First-principles data

Task: estimate the RPBE on rescaled r2SCAN geometries result for F trapped at a vacancy of Ta in Ta2C in P-3m1 (remark: not checked against measurements).
Answer: log10 of the vacancy-to-host-atom ratio at which half of the fluorine is trapped at 100 °C -40.1, log10 of the vacancy-to-host-atom ratio at which half of the fluorine is trapped at 400 °C -22.6 and log10 of the vacancy-to-host-atom ratio at which half of the fluorine is trapped at 800 °C -14.4